Computed values

tetragonal KHfO2F in P4/mmm by hybrid DFT (HSE06) => theoretical energy gap 4.64 eV
monoclinic PSI3 in P21/m by r2SCAN+D4 => theoretical energy gap 1.56 eV
tetragonal hafnium silicon selenide in P4/nmm by r2SCAN+rVV10 => theoretical energy gap 0.00 eV
cubic Ra2LuSbO6 in Fm-3m by DFT (r2SCAN) => total magnetic moment per atom 0.00 μ_B/atom